- Si segregated at the Σ5 (210)[001] symmetric tilt grain boundary in fcc Rh, one Rh atom replaced by solute per 0.81 nm² of GB, 1.1 Å from the boundary plane: r2SCAN (remark: this method missed its lab check) segregation energy from a substitutional site in bulk Rh (negative if bound) -0.92 eV